{"compound": "rhombohedral Al1 Fe1 La2 O6", "space_group": "R-3, No. 148", "method": "DFT-PBEsol", "maximum local spin moment [μ_B]": 0.879}
{"compound": "O3-NaFeO2", "method": "rSCAN", "remark": "not the ground state", "maximum local spin moment [μ_B]": 4.115, "experiment": "NaFeO2 (β, Pna21): ordered moment 4.2 μB (for Fe, 290 K)"}
{"compound": "orthorhombic Li2 Mn1 O4 Sn1", "space_group": "Imma, No. 74", "method": "PBE+U", "maximum local spin moment [μ_B]": 4.590}
{"compound": "orthorhombic K2 O18 V1 W5", "space_group": "Cmmm, No. 65", "method": "DFT-r2SCAN", "maximum local spin moment [μ_B]": 0.740}